HfS2 monolayer on a polar CuBiP2S6 monolayer, √3×√3 on 1×1 cells, rotated by 30°, the polar layer strained to fit, as the polar layer's dipole switches from away from HfS2 to toward it
functional: HSE06-D3(BJ) on r2SCAN+rVV10 geometries
remark: not checked against measurements
change in the electrostatic potential jump across the slab (upper minus lower vacuum): 0.653 V

SnS2 monolayer on a polar CuBiP2S6 monolayer, √3×√3 on 1×1 cells, rotated by 30°, the polar layer strained to fit, as the polar layer's dipole switches from away from SnS2 to toward it
functional: HSE06-D3(BJ) on r2SCAN+rVV10 geometries
remark: not checked against measurements
change in the electrostatic potential jump across the slab (upper minus lower vacuum): 0.645 V